Computed values

[r2SCAN ΔSCF on r2SCAN+rVV10 geometries] bare Mo(110) surface, C atom (bonded to 3 H and N; one of 8 alike) of intact adsorbed Hf(NMe2)4, adsorbed at a surface density of 0.89 × 10¹⁴ per cm² (remark: its lab check passed, but had no case like this; the hole is probably overscreened in this small cell; a charge-transfer final state, so the main line may lie higher): core-level C 1s binding energy (from the Fermi level, calibrated to one measured line) = 286.59 eV
[PBEsol ΔSCF on r2SCAN+rVV10 geometries] amorphous Al2O3 with a surface OH density of 7.2 nm⁻², surface Al atom (bonded to 4 O, and to C of the adsorbate; 1.6 Å below the adsorbate-free surface's top heavy atom) beside intact adsorbed MgCp2, adsorbed at a surface density of 0.90 × 10¹⁴ per cm² (remark: its lab check passed, but had no case like this; one small patch, and a learned potential made the glass; the surface is metastable, as it has a lower form; partly dissociated, with a bond stretched by over 18%; a bond of the surface opens): core-level Al 2p3/2 binding-energy shift (relative to the substrate's own line) = 0.14 eV
[B2GP-PLYP-D3(BJ)//ωB97X-D3(BJ)] gaseous GaCl3(C2H4), name: trichloro(ethylene)gallium (remark: not checked against measurements; DFT may falsely share the charge between the ion's pieces): adiabatic ionization energy (the cation is in loosely held pieces) = 9.96 eV
[a collision-limit estimate on PBE0-D3(BJ)] gas-phase reaction Ge(NMe2)(OiPr)3 → Ge(OiPr)3 + NMe2 (remark: not checked against measurements): log10 of an upper bound on the high-pressure rate constant in s⁻¹ (200 °C) = -12.8, log10 of an upper bound on the high-pressure rate constant in s⁻¹ (300 °C) = -7.0, log10 of an upper bound on the high-pressure rate constant in s⁻¹ (400 °C) = -2.9
[HSE06 on r2SCAN+rVV10 geometries] wurtzite GaN with In on 33.3% of the cation sites, (0001) film at +1% biaxial strain, one quasi-random Ga32In16N48 cell, uniform polarization reversal through the layered hexagonal structure: theoretical band gap (at the transition state) = 2.29 eV
[transition-state theory on rev-vdW-DF2//r2SCAN+rVV10] SiOCH, modeled as methylated amorphous SiO2 with 2.8 Si-CH3 and 1.4 OH per nm², reaction [C2H3O2]* + Ru(C6H6)(chd) → [C2H3O2]Ru(C6H6)* + chd (Ru(C6H6)(chd) = (benzene)(1,3-cyclohexadiene)ruthenium) at a full inhibitor layer of acetic acid (bound by AcOH + OH* → C2H3O2* + H2O; 0.7 per nm²), 1.45 nm² slab cell, gas phase at 10 Pa (remark: not checked against measurements; from a constrained structure, not a true saddle; one patch of a glass that a learned potential made; the products lie above the transition state; the separated products may be too high; the slab may have a lower form; with estimated vibrations): log10 of the net rate per site in s⁻¹, ignoring competing reactions (150 °C) = -36.1, log10 of the net rate per site in s⁻¹, ignoring competing reactions (250 °C) = -28.8, log10 of the net rate per site in s⁻¹, ignoring competing reactions (350 °C) = -24.0
[r2SCAN molecular dynamics] initially bare monoclinic HfO2(-111), then modified (O replaced by 2 F: 0.8 per nm²), recoil ejection of HfF from the surface, kick along the outward normal to the group HfF as a whole with ligands that it shared with its neighbours, which has 5 Hf-O, 1 Hf-F and 1 F-Hf bonds to the surface and whose Hf lies 1.23 Å below the highest atom, 1.31 nm² cell at 0 K (remark: not checked against measurements; may be off, as the trajectory didn't conserve energy well; it passes close to another atom; the threshold for a recoil of one of its atoms alone could be quite different): threshold recoil energy (at which the Hf leaves as HfF2O) = 18.4 eV
[LDA on r2SCAN geometries] InP (F-43m), (110) antiphase boundary, after in-plane translation away from the ideal configuration, under 2% in-plane biaxial compression (remark: not checked against measurements): fault energy = 401 mJ/m²
[transition-state theory on rev-vdW-DF2//r2SCAN+rVV10] bare W(110), reaction [C4H7O]* + Mo(CO)6 → [C4H7O]Mo(CO)5* + CO at a full inhibitor layer of butanal (bound by butanal → C4H7O* + ½ H2; 4.0 per nm²), 1.48 nm² cell, gas at 10 Pa (remark: not checked against measurements; from a constrained structure, not a true saddle; with estimated vibrations): log10 of the rate constant of the reaction from the adsorbed state in s⁻¹ (250 °C) = -8.5
[hybrid DFT (HSE06)] oxygen interstitial close to the amorphous Al2O3/amorphous InGa3Zn2O8 interface, amorphous InGa3Zn2O8 layer, 1.6 Å away from interface 2, bonded to 1 oxygen when the charge is +2, and to 2 gallium and 1 zinc when it is -2 (remark: one site in one model; includes a wider rearrangement of the stack; this method missed its lab check; includes rebonding): mass-weighted displacement ΔQ between the charge states (0/-2) = 10.6 amu^½ Å
[B3LYP-D4/C-PCM] Al-N cleavage by HF2⁻(aq) in a model of AlN in alkali (cluster: [Al(OH)3-NH2]⁻), 3 additional explicit H₂O, etchant at 1 mol L⁻¹, path starting with binding of the new group at the metal center (remark: this method missed its lab check; continuum solvation is poor at so high a charge; the metal has fewer neighbors than in many solids, so may react far more easily than its film; the metal may hold too few waters; ωB97M-V's barriers on metals are below measured ones): Gibbs energy rise at 25 °C (between the two points that set ωB97M-V's barrier) = 20.6 kJ/mol
[r2SCAN + Landauer transport] Σ17 (410)[001] symmetric tilt grain boundary in CsCl-type RuAl (remark: this method missed its lab check on pure metals' clean boundaries; a lower structure may exist): specific resistance of one spin channel alone (spin up) = 2.06 fΩ m², specific resistance of one spin channel alone (spin down) = 2.12 fΩ m²